DFT results

1. ordered Na0.8Li0.2F [R-3m, no. 166], +1% strain along [0001], no Poisson relaxation: PBEsol strain energy 0.310 meV/atom, σ_uniaxial (tensile > 0) 0.957 GPa
2. IrO2 (iridium dioxide) [Pa-3, no. 205], (111) plane strained biaxially by -1%: PBEsol strain energy 3.732 meV/atom, average of the two in-plane principal stresses (tension taken as positive) -6.361 GPa
3. Ga4TeSe2S [R3m], -1.5% uniaxial strain along [11-20]: PBE+D3(BJ) strain energy 1.565 meV/atom, σ_uniaxial (tensile > 0) -1.272 GPa
4. ordered In0.75Ga0.25P [R3m, no. 160], +3% [0001] uniaxial strain: MACE-MPA-0 (machine-learned potential) strain energy 7.229 meV/atom, σ_uniaxial (tensile > 0) 3.050 GPa
5. InCuAg2 [P3m1, no. 156], (0001) plane strained biaxially by -0.75%: PET-MAD-S 1.6 (machine-learned potential) strain energy 0.699 meV/atom, average of the two in-plane principal stresses (tension taken as positive) -0.878 GPa
6. ordered Sn0.5Ge0.2Si0.3 [R3m, no. 160], -1.5% [0001] uniaxial strain: PBE strain energy 1.667 meV/atom, σ_uniaxial (tensile > 0) -1.268 GPa
7. Hf2SSe3 [P3m1], +2% biaxial strain in the (0001) plane: MACE-MPA-0+D3(BJ) (machine-learned potential) strain energy 7.743 meV/atom, average of the two in-plane principal stresses (tension taken as positive) 2.561 GPa
8. ordered Mg0.5Zn0.5O [Cm, no. 8], +4.5% [001] uniaxial strain: r²SCAN (remark: doubtful: it includes the strain energy of another functional's geometry) strain energy 14.89 meV/atom
9. alpha-cristobalite SiO2 [P43212], +2.25% shear strain between [001] and [100]: non-SCC DFTB (tight binding) strain energy 1.511 meV/atom, shear stress component 1.597 GPa
10. NiCoSi2 [P4/mmm, no. 123], (100) plane strained biaxially by -2.4%: GFN1-xTB (tight binding) strain energy -2.110 meV/atom, average of the two in-plane principal stresses (tension taken as positive) 0.678 GPa
11. NiPtCo6 [P-6m2, no. 187], -0.8% [0001] uniaxial strain: EAM (force field) strain energy 0.631 meV/atom, σ_uniaxial (tensile > 0) -2.230 GPa
12. SnW2TaSe3S5 [P3m1, no. 156], (0001) plane strained biaxially by +2.4%: vdW-DF-cx (remark: doubtful: it includes the strain energy of another functional's geometry) strain energy 10.40 meV/atom
13. Li2TaNbO6 [Amm2], +1.5% biaxial strain in the (100) plane, other dimensions held: PBEsol strain energy 2.017 meV/atom, average of the two in-plane principal stresses (tension taken as positive) 1.909 GPa
14. Sb2Te3 (antimony(III) telluride), ultrathin sheet, +4% in-plane uniaxial strain perpendicular to the shortest lattice vector, other dimensions fixed: PET-OMAD-S (machine-learned potential) strain energy 2.771 meV/atom, uniaxial membrane stress (negative in compression) 0.467 N/m
15. VTiTa2C4 [P2/m, no. 10], (010) plane strained biaxially by -1%: PET-OMAD-S (machine-learned potential) strain energy 3.563 meV/atom, average of the two in-plane principal stresses (tension taken as positive) -5.672 GPa
16. ordered Ge0.4Si0.6C [P3m1, no. 156], (0001) plane strained biaxially by -3%: PET-OMat-S (machine-learned potential) strain energy 34.22 meV/atom, average of the two in-plane principal stresses (tension taken as positive) -17.52 GPa